Simulation summary

- gaseous TiF3, name: titanium trifluoride: binary-encounter-Bethe (BEB) theory on G0W0 levels//ωB97X-D3(BJ) (remark: not checked against measurements) maximum total electron-impact ionization cross section 6.90 Å², electron impact energy at maximum σ_ion 114 eV